{"formula": "Cmcm BaPd(010) on F-43m NbFeSb(110)", "xc": "r2SCAN+rVV10 with HSE06 band edges", "remark": "this method failed a lab check: a barrier's change between two metals on one substrate", "Schottky barrier Φ_n [eV]": 0.665, "Schottky barrier Φ_p [eV]": 0.591}
{"formula": "P4/mmm NbRu(111) on Pbcn MgNb2O6(100)", "xc": "r2SCAN+rVV10 with HSE06 band edges", "remark": "this method failed a lab check: a barrier's change between two metals on one substrate", "Schottky barrier Φ_n [eV]": 0.479, "Schottky barrier Φ_p [eV]": 4.70}